Simulation summary

## CuPt-ordered In2AsP
r²SCAN+rVV10 and r²SCAN results
remark: signs depend on the cell's orientation
piezoelectric polarisation per unit strain, e15: 0.02 C/m²
piezoelectric polarisation per unit strain, e22: 0.02 C/m²
piezoelectric polarisation per unit strain, e31: 0.02 C/m²
piezoelectric polarisation per unit strain, e33: -0.01 C/m²